crystal  system  theory  remark  result
3C-silicon carbide  Si monovacancy (V(Si)), total magnetic moment 0 μB for q = 0 and 1 μB for q = -1, metastable configuration at q = -1  DD-r2SCAN  the spin is unsure; may be a broken-symmetry spin state; such values missed their lab check  emission linewidth at 0 K for electron capture by the 0 charge state 0.33 eV; emission FWHM at 0 K for hole capture in charge state -1 0.33 eV
monoclinic hafnia  C on the O site (C(O)), on O bonded to 3 Hf at 2.08 Å on average, magnetization 1 μB per cell at charge +3 and 0 μB per cell at charge +2  DD-r2SCAN  it has rearranged away from the named sites; one charge is never the lowest (negative U); the spin is unsure; such values missed their lab check  emission linewidth at 0 K for electron capture by the +3 charge state 0.54 eV
β-silicon nitride  H interstitial defect adjacent to P on the Si site (Hᵢ–P(Si)), total magnetic moment 0 μB for q = +2 and 1 μB for q = +1, metastable configuration at q = +1  HISS  one charge is never the lowest (negative U); the pair isn't bound at some charges; such values missed their lab check  emission linewidth at 0 K for electron capture by the +2 charge state 0.44 eV; emission FWHM at 0 K for hole capture in charge state +1 0.86 eV